Simulation summary

DFT (r2SCAN) predicts that tetragonal NiNpAsN (P4/nmm, No. 129) has an electric field gradient Vzz at Ni of 1.68 ×10²¹ V/m², an EFG asymmetry parameter η at the Ni site of 0.00, a magnitude of the Ni quadrupole coupling constant of 6.56 MHz, a highest Ni NQR frequency of 3.28 MHz, an electric field gradient Vzz at As of 3.65 ×10²¹ V/m² and an EFG asymmetry parameter η at the As site of 0.00. DFT (r2SCAN) predicts that NaYbP2O7 (P21/c) has a net magnetic moment μ of 0.09 μ_B/atom. r2SCAN+rVV10 predicts that hydrochlorothiazide form I (C7H8ClN3O4S2) has a minimum H–N interatomic distance of 1.01 angstrom, a minimum C–H interatomic distance of 1.08 angstrom, a minimum C–N interatomic distance of 1.34 angstrom, a nearest-neighbour C–C distance of 1.37 angstrom, a minimum O–S interatomic distance of 1.43 angstrom and a minimum C–Cl interatomic distance of 1.73 angstrom. r2SCAN+rVV10 gives hexagonal Y3Se (P-6m2, No. 187) a V/N of 29.2 A^3/atom. DFT (r2SCAN) gives YAgGa2 (Pnma) an elastic modulus c11 of 150 GPa, an elastic modulus c12 of 67.4 GPa, an elastic modulus c13 of 45.9 GPa, an elastic modulus c22 of 150 GPa, an elastic modulus c23 of 57.8 GPa and an elastic modulus c33 of 168 GPa. DFT (r2SCAN) gives orthorhombic AlNiTa (Amm2, No. 38) a bulk modulus B of 191 GPa. DFT (r2SCAN) gives orthorhombic SnPtCu2 (Pmmn, No. 59) a ρλ along the worst axis of 11.0 ×10⁻¹⁶ Ω m². r2SCAN shifted to the HSE06 gap predicts that zinc orthosilicate phase III has a direct absorption onset at α = 1 μm⁻¹ of 5.27 eV, a computed absorption onset energy minus bandgap of 0.57 eV, a direct absorption onset at α = 10 μm⁻¹ of 5.98 eV, an α at 589 nm (direct transitions only) of 0.00 per μm and an ideal solar cell efficiency for a 0.5 μm thick absorber with direct absorption only of 0.0 %. DFT (r2SCAN) predicts that tetragonal Bi2Pd9Mg (P4/mmm, No. 123) has a N(EF) including spin-orbit coupling of 0.24 per eV per atom. DFT (r2SCAN) gives monoclinic Mn2ScYGe2C (Cm, No. 8) an electric field gradient Vzz at Y of 2.78 ×10²¹ V/m², an EFG asymmetry parameter η at the Y site of 0.82, an electric field gradient Vzz at Sc of -1.68 ×10²¹ V/m², an EFG asymmetry parameter η at the Sc site of 0.98, a magnitude of the Sc quadrupole coupling constant of 8.92 MHz and a highest Sc NQR frequency of 1.71 MHz. DFT (r2SCAN) predicts that triclinic BaLa2TeO8 (P-1, No. 2) has an energy spacing of the two uppermost valence bands of 0.53 eV. DFT (r2SCAN) predicts that tetragonal AuLaAsF (P4/nmm, No. 129) has a fraction of incident sunlight absorbed by an opaque specimen of 59 %, a VLT (10 nm film) of 24 %, a spectral width of the hyperbolic regime of 0.00 eV and a mean ε2 over 800–2500 nm (interband only, no Drude term) of 3.1.